| formula | symmetry | system | theory | remark | result |
|---|---|---|---|---|---|
| adsorbed H atom on the (321) surface of Mo precovered with 1.2 C6H5C2H5 per nm² | - | 1.67 nm² cell, PhEt: ethylbenzene | rev-vdW-DF2 | this method missed its lab check on clean surfaces | formation energy relative to H<sub>2</sub>(g) -0.79 eV |
| CCHCHCCCHCHC* → CHCHCCCHCHC* + C* on Ir(100) | - | - | rev-vdW-DF2 | - | d<sub>TS</sub>(C–C) of the breaking bond 2.02 Å; ν<sub>imag</sub> of the transition state (magnitude, slab frozen) 434 cm⁻¹; total net Bader charge of the adsorbed species in the TS geometry -1.20 e; change in forward activation energy on including zero-point energy -0.10 eV |
| α-cristobalite SiO2(101) with 4.9 single silanols per nm² | - | O atom (in C2H6ClO3Si; bonded to O and Si) of the adsorbed product of the step O-SiMe2Cl* + O3 → O-SiMeCl(OOOMe)* (earlier: SiMe2Cl2 binds at O-H and loses Cl as HCl), coverage 0.61 per nm² | r2SCAN ΔSCF on r2SCAN+rVV10 geometries | not checked against measurements; the product may have lower forms | initial-state (IS) contribution to the O 1s core-electron binding energy (CEBE) shift from O bound to another O atom in gaseous O<sub>3</sub> -1.23 eV |
| α-alumina | R-3c | defect pair of substitutional zinc on the aluminum site and substitutional magnesium on the aluminum site (Zn<sub>Al</sub>–Mg<sub>Al</sub>), charge +1, spin 3/2, about C1 symmetry, nucleus: O with 3 Al at 1.88 to 1.99 Å and 1 Zn at 2.07 Å, 4.72 Å from the atom with the most spin | HSE06 | - | p-projected spin magnetization within the atom's PAW sphere 0.224 electrons |
| MgF<sub>2</sub>(110) slab | - | ligand transfer F* + B(CH3)3 → CH3* + BF(CH3)2, which hands CH3 to a top Mg atom (originally bonded to 5 F), A = 1.58 nm² per surface cell | RPBE//r2SCAN+rVV10 | r2SCAN+rVV10 missed its lab check on barriers; a lower path may exist | E<sub>a</sub> from the adsorbed state 2.19 eV; apparent activation barrier relative to the separated reactants 2.41 eV; energy barrier of the back reaction from the adsorbed products 0.26 eV |
| the reaction SiCl4* → SiCl3* + Cl* on Si-terminated tetragonal WSi2(112) precovered with 2.4 O per nm² | - | 1.24 nm² cell | RPBE//rev-vdW-DF2 | the layer rearranges into a lower form than its reference; the layer has a lower arrangement that the search missed; counts from the reactant's rearranged layer; the top may be too high, as its layer is in a higher form than the reactant's; the reactant is unbound in this method, so this means little | E<sub>a</sub> from the adsorbed reactant 1.12 eV |
| NiSi | Pnma | As-C pair (As on Si's site and C off-centre on a vacant Ni site), MnP type structure, 96-site supercell, 3.09 Å apart, on lattice sites 2.39 Å apart, sharing no host neighbours, C beside 4 Si and 1 Ni | r2SCAN | not checked against measurements; may include binding to the vacancy beside C; the interaction reaches far, so further shells and periodic images may matter | binding energy (positive for attraction) 0.263 eV |
| MoP | P-6m2 | WC-type structure, in shear on (0001) along [2-1-10], other stresses relaxed | r2SCAN | past the first instability in r2SCAN | shear-induced dilatation at 24.5% shear strain 4.6 %; shear-induced dilatation at 28% shear strain 5.6 %; shear-induced dilatation at 31.5% shear strain 6.7 % |
| monoclinic zirconia | P2<sub>1</sub>/c | defect pair of substitutional carbon on the oxygen site and substitutional carbon on the oxygen site (C<sub>O</sub>–C<sub>O</sub>), charge -1, spin 1/2, on the O site with 4 Zr at a mean 2.21 Å and the O site with 3 Zr at a mean 2.09 Å, about C1 symmetry, nucleus: Zr with 6 O at 2.08 to 2.29 Å and 1 C at 2.38 Å, 3.72 Å from the atom with the most spin | HSE06 | hardly checked against measurements for such a metal; this charge is never the stable one; much of the isotropic part may be the PAW potential's error; the isotropic part is numerically unsure by about 3 MHz; the orbital term is left out, and may be large; the isotropic part lacks core polarization | isotropic component of the ⁹¹Zr hyperfine tensor 0.28 MHz |
| amorphous gallium zinc oxide with an atomic Ga:Zn ratio of 2:1 | - | O atom (bonded to 3 Ga at 1.88 to 1.90 Å), no defects, quench #4 | r2SCAN | such values missed their lab check; a learned potential made the glass | ¹⁷O quadrupolar coupling constant C_Q 5.99 MHz; quadrupolar asymmetry 0.09 |
| CCHCHCHCO(ads) → CHCHCHC(ads) + CO(ads) on Rh(100) | - | - | rev-vdW-DF2 | this method missed its lab check | E<sub>a</sub> from the adsorbed reactant 0.38 eV |
| 4H-silicon carbide | P6<sub>3</sub>mc | gold in an interstitial position (Au<sub>i</sub>), 4H polytype, charge state +2, S = 1/2, approximately Cs symmetry | PBEsol on HSE06 geometries | - | combined contribution of all gold atoms to the net spin magnetisation 0.15 electrons; combined contribution of all carbon atoms to the net spin magnetisation 0.72 electrons; combined contribution of all silicon atoms to the net spin magnetisation 0.12 electrons |
| monolayer In<sub>2</sub>Se<sub>2</sub>Te in the α-In<sub>2</sub>Se<sub>3</sub> structure with atomic sequence Se–In–Se–In–Te from bottom to top | - | uniform polarization switching, lattice not relaxed along the path, polar form with fourfold metal below | r2SCAN | not checked against measurements | polar-to-reversed switching barrier 106.38 meV per 5-atom cell; switching barrier back from the reversed form 110.52 meV per 5-atom cell |
| one O atom on free-standing graphene with a divacancy whose 4 rim atoms each carry one H | - | saddle-point configuration for penetration | r2SCAN+rVV10 | - | perpendicular distance to the sheet mid-plane 0.92 Å; O Bader charge -1.01 e; site-projected magnetic moment of O inside its PAW sphere 0.00 Bohr magnetons; shortest guest–sheet O–C distance 1.38 Å; maximum displacement of the membrane atoms 1.13 Å; energy penalty for distortion of the host sheet 2.09 eV |
| monoclinic hafnium oxide | - | defect pair of an oxygen vacancy defect and substitutional niobium on the hafnium site (Vac<sub>O</sub>–Nb<sub>Hf</sub>), charge 0, spin 1/2, on the O site with 4 Hf at a mean 2.20 Å, about C1 symmetry, nucleus: Nb with 6 O at 2.04 to 2.24 Å, part of the defect and with the most spin | r2SCAN on HSE06 geometries | not checked against measurements | ⁹³Nb quadrupolar coupling constant (C<sub>Q</sub>) -83.3 MHz |
| near-interface O vacancy with H incorporated in an amorphous Al<sub>2</sub>O<sub>3</sub>/bixbyite In<sub>2</sub>O<sub>3</sub>(001) stack | - | in the amorphous Al<sub>2</sub>O<sub>3</sub>, 0.0 Å away from interface 2 | r2SCAN | one site in one model; the passivant doesn't stay bonded at the defect; includes a wider rearrangement of the stack; its depth differs with its charge; the same calculation in HSE06 missed its lab check | charge-transition level (+3/+1) above the valence band edge of bixbyite In<sub>2</sub>O<sub>3</sub> 1.55 eV |
| amorphous In-Ga oxide (In:Ga = 3:1) | - | O atom (bonded to 3 In; 2.91 Å from the defect) at an O vacancy holding one H (charge -1; as H on metal; the missing O was bonded to 3 In and 1 Ga; nearest metals Ga at 1.7 Å, In at 1.9 Å, In at 2.4 Å, In at 2.5 Å and In at 3.6 Å) | HSE06 on r2SCAN geometries | such values missed their lab check; a learned potential made the glass; it may ionize in a larger cell; metals trap two of the electrons, and in HSE06 such forms are almost never as stable as charge +1 | ¹⁷O quadrupolar coupling constant C_Q 4.13 MHz |
| amorphous gallium zinc oxide with an atomic Ga:Zn ratio of 1:5 | - | O atom (bonded to 4 Zn at 1.98 to 2.27 Å), no defects, quench #5 | HSE06 on r2SCAN geometries | such values missed their lab check; a learned potential made the glass | ¹⁷O quadrupolar coupling constant C_Q 4.00 MHz |
| HfZrO4 | Pc | Al on Hf's site next to W on Hf's site, polar orthorhombic phase, Hf and Zr in alternate (001) planes, charge 0, spin 1/2, about C1 symmetry, nucleus: Zr with 7 O at 2.01 to 2.35 Å, 3.46 Å from the atom with the most spin | DD-PBE0 on HSE06 geometries | hardly checked against measurements for such a metal; the isotropic part lacks core polarization | b(⁹¹Zr) (axial hf coupling, A∥ = a + 2b) 0.43 MHz |
| bare MgO(100) | - | C atom (bonded to 2 C and F) of intact adsorbed hexafluorobutadiene, coverage 0.71 per nm² | HSE06 ΔSCF on r2SCAN+rVV10 geometries | its lab check passed, but had no case like this; at best metastable, as a reacted form is lower | C 1s core ionization energy (relative to the vacuum level of the surface with no adsorbate, calibrated using one experimental peak) 291.67 eV |
| W substituting for Sc at the coincidence interface of Al3Sc(111) with Ti(0001) | - | one solute atom per 0.87 nm², matched at 1:4 surface cells, rotated by 0°, Ti strained by -1.6% and -1.6% | RPBE | the same calculation in r2SCAN missed its lab check; an idealized interface, with no sites tried inside the Ti; the conductor would break within itself first | Rice-Wang ΔW<sub>sep</sub> per solute, solute retained on the cleaved Al<sub>3</sub>Sc surface (< 0 embrittling) 0.16 eV |
| amorphous In-Ga-Zn-O (In:Ga:Zn = 2:1:2) | - | In atom (bonded to 6 O at 2.07 to 2.30 Å), no defects, quench #7 | r2SCAN | such values missed their lab check, which had only other elements; a learned potential made the glass | quadrupole coupling constant C_Q of ¹¹⁵In -134 MHz; quadrupolar asymmetry 0.84 |
| amorphous indium zinc oxide with an atomic In:Zn ratio of 1:5 | - | Zn atom (bonded to 3 O; to 4 O without the defect; 3.78 Å from the defect) at an O vacancy (charge 0; the missing O was bonded to 1 In and 3 Zn; nearest metals Zn at 1.7 Å, Zn at 1.7 Å, Zn at 1.7 Å, In at 2.5 Å and In at 3.4 Å) | r2SCAN | not checked against measurements; a learned potential made the glass; with the core hole its sign may differ | ΔE<sub>B</sub>(Zn 1s, initial state) with respect to the pristine-film Zn average 0.74 eV; initial-state Zn 1s core-level binding energy shift relative to the same atom in the defect-free structure 0.45 eV |
| the reaction Co(CO)3(NO)* → Co(CO)3* + NO* on Si-terminated CoSi2(111) precovered with 5.4 I per nm² | - | 1.12 nm² cell | harmonic transition-state theory on RPBE//rev-vdW-DF2 | only an estimate, as no saddle converged; may be too fast, as any rise to the separated fragments isn't counted; the reactant is unbound in this method, so this means little | log10 of the forward rate constant in s⁻¹ at 200 °C -13.4; log10 of the forward rate constant in s⁻¹ at 300 °C -9.1; log10 of the forward rate constant in s⁻¹ at 400 °C -6.0 |